| formula | theory | remark | diffusion barrier of the Mo interstitial or interstitialcy along [11-2-2] [eV] |
|---|---|---|---|
| Mo diffusion along the [1-100] symmetric tilt boundary with a (11-23) boundary plane in hcp Ru | RPBE | the same calculation in r2SCAN missed its lab check; may depend on the cell's width | 1.38 |